DFT results

r²SCAN on HSE06 geometries gives the Ge–Li complex (Ge_Al–Li_Al) in AlN (aluminum nitride) (charge +1, spin 1, about C1 symmetry, nucleus: Al with 4 N at 1.86 to 1.90 Å, 4.61 Å from the atom with the most spin) (remark: the ground state is unsure; the isotropic part lacks core polarization) an isotropic component of the aluminum-27 hyperfine interaction of -13.3 MHz and a ²⁷Al dipolar hyperfine coupling b (A∥ = a_iso + 2b) of 0.48 MHz.
r²SCAN on HSE06 geometries predicts that Ga on Al's site next to a vacancy of O in alpha-Al2O3 in R-3c (charge -1, spin 1/2, about C1 symmetry, nucleus: Al with 5 O at 1.87 to 2.02 Å, 2.59 Å from the atom with the most spin) (remark: the isotropic part lacks core polarization) has an isotropic component of the aluminum-27 hyperfine interaction of 629 MHz and a ²⁷Al dipolar hyperfine coupling b (A∥ = a_iso + 2b) of 24.5 MHz.